Simulation summary

| Crystal | System | Method | Remark | Result |
|---|---|---|---|---|
| SiH3SiH2SiH2 adsorbed on Si-terminated C54-TiSi2(111) precovered with 8.8 Si per nm² | 1.36 nm² cell | rev-vdW-DF2 | - | nearest-neighbour distance from adsorbate Si to surface Si 2.35 Å; maximum Si-H bond length within the adsorbate 1.50 Å; intra-adsorbate Si–Si bond length 2.35 Å |
| SiBrI2 adsorbed on Si-terminated tetragonal MoSi2(112) | - | rev-vdW-DF2 | - | nearest-neighbour distance from adsorbate Si to surface Si 2.35 Å; r(Br–Si) within the adsorbate 2.25 Å; r(Si–I) within the adsorbate 2.49 Å |
| SiClF adsorbate on a Ni/Si-terminated NiSi(010) slab (bulk axes b < a < c) | - | rev-vdW-DF2 | - | nearest-neighbour distance from adsorbate Si to surface Si 2.33 Å; shortest adsorbate-to-substrate Cl–Ni bond distance 2.46 Å; r(F–Si) within the adsorbate 1.61 Å; r(Si–Cl) within the adsorbate 2.15 Å |
| SiI adsorbed on Si-terminated PtSi(011) (axes b < a < c) | - | rev-vdW-DF2 | some starts fell apart, so it may be short-lived | nearest-neighbour distance from adsorbate Si to surface Si 2.41 Å; shortest adsorbate-to-substrate Si–Pt bond distance 2.43 Å; r(Si–I) within the adsorbate 2.49 Å |
| SiHF adsorbed on the Si-terminated TaSi2(10-12) surface | - | rev-vdW-DF2 | the surface itself rearranges | nearest-neighbour distance from adsorbate Si to surface Si 2.42 Å; shortest adsorbate-to-substrate Si–Ta bond distance 2.57 Å; shortest adsorbate-to-substrate H–Ta bond distance 1.97 Å; r(F–Si) within the adsorbate 1.61 Å; r(Si–H) within the adsorbate 1.62 Å |
| adsorbed SiH3SiH2 on the silicon-terminated (111) surface of CoSi2 already bearing 6.3 CH2CHCH2 per square nanometer | 1.12 nm² surface supercell | rev-vdW-DF2 | the surface itself rearranges; the layer rearranges into a higher form than its reference, and a lower one may exist; the search may have missed a lower arrangement of the layer | nearest-neighbour distance from adsorbate Si to surface Si 2.46 Å; maximum Si-H bond length within the adsorbate 1.50 Å; intra-adsorbate Si–Si bond length 2.36 Å |
| SiClCH3 adsorbed on Si-terminated ZrSi2(021) (axes c < a < b) | - | rev-vdW-DF2 | - | nearest-neighbour distance from adsorbate Si to surface Si 2.42 Å; shortest adsorbate-to-substrate Si–Zr bond distance 3.29 Å; r(C–H) within the adsorbate 1.10 Å; r(C–Si) within the adsorbate 1.88 Å; r(Si–Cl) within the adsorbate 2.13 Å |